r²SCAN+D3(BJ) run on Pt₂HfS₂Se₄ (No. 12), nanosheet, 2L finished: me* = 0.78 m_e
HISS run on monoclinic aluminium niobate finished: calculated largest spacing between adjacent energy levels near the Fermi level = 6.063 eV, calculated energy gap between occupied and unoccupied states = 6.063 eV
HISS run on HfTi3O8 (Cm) finished: calculated largest spacing between adjacent energy levels near the Fermi level = 4.568 eV, calculated energy gap between occupied and unoccupied states = 4.568 eV
r2SCAN run on Sc4SiGe3O14 (P1) finished: volume per atom = 12 Å3/atom
HSE06 run on Hg₂CdSTe₂ (No. 44), (100) surface, 4.5 Å thick finished: calculated band gap = 1.7 eV
BEEF-vdW run on MgPd9Zn2 (P4/mmm) finished: near-Fermi-level density of states (DOS, window half-width ≈ 0.4 eV) = 0.850 states/eV per atom
PBEsol run on In₂Y₇Se₃ (No. 12) finished: volume per atom = 26 Å3/atom
BEEF-vdW run on InCu₂Lu₂ (No. 127), (100) surface, 10.9 Å thick finished: WF = 3.5 eV
HSE06 run on Sr₂Ag₂PBi (No. 156), (112̄0) surface, 4.6 Å thick finished: calculated band gap = 1.1 eV
GAM run on ZnSc₄ (No. 139), (101) surface, 12.7 Å thick finished: WF = 3.1 eV
HSE12s run on Sn₂GeSi (No. 186) finished: near-Fermi-level density of states (DOS, window half-width ≈ 0.4 eV) = 0.154 states/eV per atom
GAM run on MnCuBr₆ (No. 12), neutral Br-site vacancy (VBr) (site 2 of 2), 24 atoms/cell finished: near-Fermi-level density of states (DOS, window half-width ≈ 0.4 eV) = 0.724 states/eV per atom, spin polarisation near the Fermi level = 41.54 %, net μ_spin per cell = 7.046 μ_B, maximum local spin moment = 3.890 μ_B
vdW-DF run on MgYZn4 (P6/mmm), Sn substituting for Mg, 1 in 6 (remark: doubtful: it includes the strain energy of another functional's geometry) finished: substitution energy = 0.5 eV
HSE06+D3(BJ) run on germanium phosphide (No. 160), nanosheet, 2L (remark: doubtful) finished: ionization energy = 5.6 eV
PBEsol run on Ag₂Pd₉Cr (No. 123), Ti replacing Cr (TiCr), 1 out of 4 (remark: not the ground state; doubtful) finished: net μ_spin per cell = 8.514 μ_B
SCAN+rVV10 run on TiHfSe₂Te₂ (No. 156), Sb replacing Te (SbTe) (site 1 of 4), 1 out of 12 (remark: doubtful: it includes the strain energy of another functional's geometry) finished: substitution energy = 1.3 eV